Calculated properties

Q: What does PBEsol give for Hf3ZrO8 in P-4m2 (-2.25% biaxial strain in the (100) plane)?
A: The lattice constant c is 10.11 Å, the density is 9.766 g/cm³, the mean distance to the nearest neighbour is 2.065 Å, the shortest distance from Hf to its first shell of neighbours is 2.050 Å, the longest distance from Hf to its first shell of neighbours is 2.089 Å and the strain normal to the (100) plane is 1.857 %.

Q: What does HSE06 give for ordered GaAs0.25P0.25Sb0.5 in I-4 (ε_[100] = +1.5%, uniaxial)?
A: The lattice constant c is 11.60 Å, the density is 5.184 g/cm³, the mean distance to the nearest neighbour is 2.470 Å, the shortest distance from Ga to its first shell of neighbours is 2.398 Å, the longest distance from Ga to its first shell of neighbours is 2.654 Å and the mean transverse strain is -0.433 %.